Simulation summary

Ir5CuAl4 (P4/mmm) | DFT-PBEsol | volume 13.3 Å³/atom
S2 Sb3 (#139) | r²SCAN+rVV10 | volume 24.0 Å³/atom
Ni3Sn-type Ti3In, under biaxial strain of +0.5% in the (0001) plane | SOGGA11 | volume 19.2 Å³/atom
Cd1 Hg3 S1 Te3 (#38), under biaxial strain of -1% in the (001) plane | MACE-MPA-0 (machine-learned potential) | volume 34.0 Å³/atom
As2 Ga3 Se1 (#164) | DFT-r2SCAN | volume 19.3 Å³/atom
Br6 K2 V1 (#225), collinear AFM, moments changing sign from one (111) plane to the next | DFT-PBEsol | volume 29.2 Å³/atom
Pd9AlSn2 (P4/mmm) | N12 | volume 15.4 Å³/atom
Mo3 Ta1 (#71) | EAM (force field) | volume 16.1 Å³/atom
Ag2PF8 (C2/m) | r²SCAN+D3(BJ) | volume 13.3 Å³/atom
Co5 Fe7 Mn1 Ni1 (#99) | DFT-PBEsol | volume 10.9 Å³/atom
Ir1 Ru3 (#71) | DFT-r2SCAN | volume 14.3 Å³/atom
Ti2PbN (R-3m) | r²SCAN-L | volume 15.4 Å³/atom
LiCd2InSe4 (I-42m) | DFT-HSE06 | volume 27.7 Å³/atom
Mn1 Sn2 Ti1 Y1 (#119) | DFT-PBEsol (remark: doubtful) | volume 21.0 Å³/atom
MgCd3Zn6S10 (Pm) | DFT-r2SCAN | volume 21.5 Å³/atom
Au1 Mn3 V2 (#194) | DFT-HSE06 | volume 12.7 Å³/atom